Computed values

At the PBEsol level, SrLi2GeS2Se2 [C2] (+1% biaxial strain in the (001) plane) shows an energy relative to the unstrained structure of 1.138 meV/atom and a ⟨σ_∥⟩ (tension positive) of 0.820 GPa.